Calculated properties

La$_4$Po$_3$Te (Pm-3m); DFT-r2SCAN; K$_0$: 53 GPa